Formula  Symmetry  System  Method  Remark  Result  experimental value
tetragonal RbK2H2F  I4/mmm, tetragonal  -  r2SCAN meta-GGA  -  lattice parameter a 3.989 Å; unit-cell parameter c 16.88 Å; density 2.284 g/cm3; avg. NN distance rNN 2.789 Å  -
tetragonal LaCu2BiO2Se2  P4mm, tetragonal  -  DFT (PBEsol)  -  lattice parameter a 3.964 Å; unit-cell parameter c 8.728 Å; density 8.049 g/cm3; avg. NN distance rNN 2.397 Å  -
cubic Zr3SnO8  P-43m, cubic  -  HSE06 hybrid DFT  -  lattice parameter a 5.110 Å; density 6.475 g/cm3; avg. NN distance rNN 2.057 Å  -
hexagonal CsCdSb  P6_3/mmc, hexagonal  -  HSE06 hybrid DFT  -  lattice parameter a 4.875 Å; unit-cell parameter c 12.00 Å; density 4.934 g/cm3; avg. NN distance rNN 3.248 Å  -
rhombohedral ordered GaAs0.8Sb0.2  R3m, rhombohedral  at 1.5 GPa  r2SCAN meta-GGA  -  lattice parameter a 4.046 Å; unit-cell parameter c 49.59 Å; density 5.457 g/cm3; avg. NN distance rNN 2.452 Å; shortest Ga nearest-neighbour distance 2.428 Å; distance from gallium to the furthest atom in its first coordination sphere 2.624 Å  -
tetragonal ZrRuCoSi2  I-4m2, tetragonal  -  r2SCAN meta-GGA  -  lattice parameter a 3.884 Å; unit-cell parameter c 9.581 Å; density 7.065 g/cm3; avg. NN distance rNN 2.430 Å  -
tetragonal Y2AuZn  P4/mmm, tetragonal  -  r2SCAN meta-GGA  -  lattice parameter a 3.595 Å; unit-cell parameter c 7.042 Å; density 8.030 g/cm3; avg. NN distance rNN 3.090 Å  -
monoclinic Ca4Pd4ZnAg  C2/m, monoclinic  -  r2SCAN meta-GGA  -  lattice parameter a 7.209 Å; b-axis lattice constant 8.579 Å; unit-cell parameter c 7.203 Å; density 5.865 g/cm3; avg. NN distance rNN 2.736 Å; conventional unit-cell parameter β 105.2 degrees  -
orthorhombic Ca2MgAsSb  Cmc2_1, orthorhombic  at 6 GPa  r2SCAN meta-GGA  -  lattice parameter a 4.335 Å; b-axis lattice constant 15.87 Å; unit-cell parameter c 7.235 Å; density 4.020 g/cm3; avg. NN distance rNN 2.738 Å; shortest Sb nearest-neighbour distance 2.809 Å  -
cubic Cs2NaRhCl6  Fm-3m, cubic  -  r2SCAN meta-GGA  -  lattice parameter a 10.29 Å; density 3.690 g/cm3; avg. NN distance rNN 2.662 Å  -
Ru2Ge3  P-4c2  -  r2SCAN meta-GGA  -  lattice parameter a 5.737 Å; unit-cell parameter c 9.274 Å; density 9.141 g/cm3; avg. NN distance rNN 2.412 Å; shortest Ru nearest-neighbour distance 2.388 Å; distance from ruthenium to the furthest atom in its first coordination sphere 2.712 Å  a = 5.709 Å (tetragonal Ru2Si3 type, x-ray diffraction); Ru2Ge3 (orthorhombic, Pbcn): density = 9.23 g/cm³
trigonal Zn2Cd4SeTe5  P3m1, trigonal  +1.5% biaxial strain in the (0001) plane  HSE06 hybrid DFT  -  lattice parameter a 4.557 Å; unit-cell parameter c 21.84 Å; density 5.485 g/cm3; avg. NN distance rNN 2.716 Å; shortest Cd nearest-neighbour distance 2.737 Å; distance from cadmium to the furthest atom in its first coordination sphere 2.839 Å  -
trigonal AgGaSe2  P3m1, trigonal  -  HSE06 hybrid DFT  -  lattice parameter a 3.771 Å; unit-cell parameter c 7.143 Å; density 6.334 g/cm3; avg. NN distance rNN 2.579 Å; mean nearest-neighbour (NN) distance of gallium for a coordination number of 6 2.607 Å  AgGaSe2 (chalcopyrite, I-42d): density = 5.7 g/cm³ (298 K)
orthorhombic Sc4AsSe3  Cmmm, orthorhombic  -  r2SCAN meta-GGA  -  lattice parameter a 7.755 Å; b-axis lattice constant 10.95 Å; unit-cell parameter c 3.858 Å; density 4.985 g/cm3; avg. NN distance rNN 2.696 Å; shortest Se nearest-neighbour distance 2.736 Å  -
CaRuO4  I41/a  -0.5% biaxial strain in the (001) plane  HSE06 hybrid DFT  -  lattice parameter a 5.179 Å; unit-cell parameter c 11.63 Å; density 4.369 g/cm3; avg. NN distance rNN 1.873 Å; shortest O nearest-neighbour distance 1.759 Å; distance from oxygen to the furthest atom in its first coordination sphere 1.759 Å  -
rhombohedral CsClF6  R-3m, rhombohedral  -  r2SCAN meta-GGA  doubtful: two programs disagree under PBEsol  lattice parameter a 5.728 Å; unit-cell parameter c 15.15 Å  -